First-principles data

crystal	space group	system	functional	result
molybdenum mononitride (MoN)	Amm2	W on the Mo site, -3% (101̄0) epitaxial strain, dopant fraction 1/16	PET-OMat-S (machine-learned potential)	ΔE_sub 0.4 eV
SnSiO4	Cmmm	-	DFT (PBEsol)	a-axis length 6.273 angstrom; unit cell dimension b 6.435 angstrom; unit cell dimension c 2.954 angstrom; density 5.871 g/cm3; average nearest-neighbor distance 1.838 angstrom; minimum atomic pair distance r_min 1.760 angstrom